Computed values

formula, space group, system, method, remark, result
"amorphous mixed oxide of indium, gallium and zinc in the atomic proportions 2:1:3", -, "Zn atom (bonded to 4 O at 1.93 to 2.16 Å) (the lower in coupling of 2 such), non-defective cell, melt-quench realization 6", HSE06 on r2SCAN geometries, such values missed their lab check; a learned potential made the glass, ⁶⁷Zn NMR quadrupolar coupling parameter C_Q -19.9 MHz
Be on Ir's site in amorphous Ir45Ta55, -, mean over sites, r2SCAN, this method missed its lab check; a learned potential made the glass; only 2 sites gave a value; sites were chosen for an easy hop of the host's atom, "ΔEa vs Ir self-diffusion, vacancy hop (barrier difference − binding) 0.35 eV"
monoclinic HfO2, P21/c, "F on O's site next to Lu on Hf's site, charge +1, spin 1/2, on the O site with 3 Hf at a mean 2.08 Å, about C1 symmetry, nucleus: Lu with 6 O at 2.14 to 2.38 Å and 1 F at 2.22 Å, part of the defect, 2.38 Å from the atom with the most spin", HSE06, the isotropic part lacks core polarization, ¹⁷⁵Lu isotropic hyperfine coupling constant A_iso -17.9 MHz; anisotropic ¹⁷⁵Lu hyperfine constant b (A∥ = a + 2b) 5.18 MHz
shorted metal-ferroelectric-metal structure of Pca2_1 ZrO2(001) with W(110) as top and bottom electrodes, -, "8 cation planes thick, bcc W strained to fit the film, abrupt single-domain model, polarization counted from cubic fluorite, with 1/2 O removed and 1/2 N added for each outermost cation at its top interface, at the top electrode", TASK on r2SCAN+rVV10 geometries, the same calculation in r2SCAN+rVV10 missed its lab check; includes any change in the interface's bonding, change in electron Schottky barrier height on polarization reversal (P away from minus toward the electrode) 0.14 eV
zinc-blende AlAs, -, "complex formed by a carbon substitutional on arsenic and a silicon substitutional on aluminum, charge 0, C3v symmetry, local vibrational mode: the 4th highest of 5 found about its light atoms, 2-fold degenerate, in a phonon gap", r2SCAN, further local modes may be missing, fraction of the mode's kinetic energy on a nearby As atom (smaller contribution of 2 such atoms) 0.03
amorphous InGaZnO4 with a surface OH density of 6.9 nm⁻², -, "band of the O-H stretch of hydrogen-bonded OH bonded to Si (one mode per cell) at the reacting site after the step O-Si(SiCl3)Cl2* + H2O → O-Si(SiCl3)Cl(OH)* + HCl (earlier: Si2Cl6 binds at O-H and loses Cl as HCl; SiCl3 = trichlorosilyl), cell area 1.2 nm²", rev-vdW-DF2, "one small patch, and a learned potential made the glass; the product may have lower forms", mean internuclear distance r of the bonds taking part in the stretch 1.008 Å
a-In-Zn-O (cation ratio In:Zn = 1:5), -, H on metal at an O vacancy holding one H (charge +1), LAK on r2SCAN geometries, "such values missed their lab check, which had only other elements; a learned potential made the glass; some sites include a lasting rearrangement of the glass", mean absolute value of C_Q(H-2) over the 3 sites bonded to 3 Zn 0.040 MHz
"OH/H-terminated Ge(100)-(2×1), one OH and one H per dimer with the OH all on one side of the row, with 0.8 OH per nm² replaced by F", -, "reaction OH(surface) + HF(g) → F(surface) + H2O(g), 1.28 nm² surface cell", HSE06//r2SCAN+rVV10, r2SCAN+rVV10 missed its lab check on metals, mean energy change of the reaction on going from zero to this coverage -0.29 eV